DFT results

When Bi3SbS3Te3 in Pm (-2.4% uniaxial strain along [010]) is calculated with HSE06+D3(BJ), the computed lowest direct bandgap is 0.873 eV. When Fr2NaTl3Cl6 in Amm2 is calculated with HLE17, the computed lowest direct bandgap is 4.294 eV. When AgRhS2 in R-3m, #166 is calculated with HSE06, the computed lowest direct bandgap is 2.232 eV. We ran HSE06 on TlAlF4 in P4/mmm, #123 and found that its computed lowest direct bandgap is 5.567 eV. We ran HSE06 on cadmoselite (CdSe) (-2% isotropic strain within the (10-10) plane) and found that its computed lowest direct bandgap is 1.533 eV, its ΔE vs. the undeformed cell is 5.214 meV/atom and its average in-plane stress (σxx + σyy)/2 (tensile > 0) is -1.429 GPa. As measured, unstrained CdSe (P63mc) has a band gap of 1.74 eV (300 K). When Zn2SnO4 in I41/amd, #141 (under 9 GPa) is calculated with DD-r2SCANH, the computed lowest direct bandgap is 3.778 eV. We ran BLYP+D3(BJ) on Cs2K2Cd4AsP3 in Cm, #8 and found that its computed lowest direct bandgap is 0.147 eV. We ran HSE06 on CdZnO2 in Pmn21, #31 and found that its computed lowest direct bandgap is 1.613 eV. When 3R-MoSSe in R3m is calculated with GW (G0W0@HSE06), the computed lowest direct bandgap is 2.174 eV. When Cs2CdO2 in I4/mmm, #139 is calculated with M11, the computed lowest direct bandgap is 7.846 eV. When Mn2GeTe4 in I-42m, #121 is calculated with GW (G0W0@r2SCAN), the computed lowest direct bandgap is 1.327 eV. We ran HISS on RbCdClBr2 in P21/m, #11 (biaxially strained by +1.5% in the (001) plane, cell otherwise fixed) and found that its computed lowest direct bandgap is 4.825 eV.